Calculated properties

Within B2GP-PLYP-D3(BJ)//ωB97X-D3(BJ), the gas-phase dissociative electron attachment e⁻ + TaF4(NHtBu) → TaF3(NHtBu) + F⁻ (remark: not checked against measurements) is found to have a thermochemical threshold at 0 K of 2.86 eV.

the gas-phase dissociative ionization e⁻ + CoCp → Co⁺ + Cp + 2 e⁻ was studied in ωB97M-V//ωB97X-D3(BJ) (remark: not checked against measurements; unsure, as CCSD(T) disagrees), where its thermochemical threshold at 0 K equals 10.33 eV.

Within CCSD(T)//ωB97X-D3(BJ), the gas-phase dissociative electron attachment e⁻ + ZnMe2(NH3) → ZnMe(NH3)⁻ (as loosely held pieces) + CH3 (remark: not checked against measurements) is found to have a thermochemical threshold at 0 K of 2.46 eV.

Within ωB97M-V//ωB97X-D3(BJ), the gas-phase ion-pair formation e⁻ + [AlMe2(OiPr)]2 → AlMe2(OiPr)⁺ + AlMe2(OiPr)⁻ + e⁻ (remark: not checked against measurements) is found to have a thermochemical threshold at 0 K of 11.75 eV.

the gas-phase dissociative ionization e⁻ + ZnMe2(thf) → ZnMe(thf)⁺ + CH3 + 2 e⁻ (thf: tetrahydrofuran) was studied in B2GP-PLYP-D3(BJ)//ωB97X-D3(BJ) (remark: not checked against measurements), where its thermochemical threshold at 0 K equals 7.94 eV.

the gas-phase DI channel e⁻ + PtF3 → 2e⁻ + PtF2⁺ + F was studied in ωB97M-V//ωB97X-D3(BJ) (remark: not checked against measurements), where its thermochemical threshold at 0 K equals 13.66 eV.

the gas-phase DI channel e⁻ + InCl2Br → 2e⁻ + InClBr⁺ + Cl was studied in PBE0-D3(BJ)//ωB97X-D3(BJ) (remark: not checked against measurements), where its thermochemical threshold at 0 K equals 11.56 eV.

the gas-phase DI channel e⁻ + SiH2F2 → 2e⁻ + SiHF2⁺ + H was studied in r2SCAN-D4//ωB97X-D3(BJ) (remark: not checked against measurements), where its thermochemical threshold at 0 K equals 12.41 eV.

Within CCSD(T)//ωB97X-D3(BJ), the dipolar dissociation (DD) channel e⁻ + CoBr(CO) → Br⁻ + [Co(CO)]⁺ + e⁻ (gas phase) (remark: not checked against measurements) is found to have a thermochemical threshold at 0 K of 7.75 eV.

the gas-phase DI channel e⁻ + SeI3 → 2e⁻ + SeI2⁺ + I was studied in ωB97M-V//ωB97X-D3(BJ) (remark: not checked against measurements), where its thermochemical threshold at 0 K equals 8.72 eV.

Within ωB97M-V//ωB97X-D3(BJ), the gas-phase dissociative electron attachment e⁻ + InCl2(NHtBu) → InCl(NHtBu)⁻ + Cl (remark: not checked against measurements) is found to have a thermochemical threshold at 0 K of 1.28 eV.

Within ωB97M-V//ωB97X-D3(BJ), the dipolar dissociation (DD) channel e⁻ + SiFClBr → F⁻ + [SiClBr]⁺ + e⁻ (gas phase) (remark: not checked against measurements) is found to have a thermochemical threshold at 0 K of 10.59 eV.

Within B2GP-PLYP-D3(BJ)//ωB97X-D3(BJ), the gas-phase ion-pair formation e⁻ + AlMe(acac) → Al(acac)⁺ + CH3⁻ + e⁻ (acac: acetylacetonato) (remark: not checked against measurements) is found to have a thermochemical threshold at 0 K of 8.62 eV.

Within B2GP-PLYP-D3(BJ)//ωB97X-D3(BJ), the gas-phase DI channel e⁻ + SnH3(NiPr2) → 2e⁻ + SnH2(NiPr2)⁺ + H (remark: not checked against measurements) is found to have a thermochemical threshold at 0 K of 9.17 eV.

Within B2GP-PLYP-D3(BJ)//ωB97X-D3(BJ), the gas-phase dissociative electron attachment e⁻ + PCl2(OtBu) → PCl2⁻ + OtBu (remark: not checked against measurements) is found to have a thermochemical threshold at 0 K of 2.18 eV.

Within CCSD(T)//ωB97X-D3(BJ), the gas-phase dissociative electron attachment e⁻ + SeH(OEt) → Se(OEt)⁻ + H (remark: not checked against measurements) is found to have a thermochemical threshold at 0 K of 1.11 eV.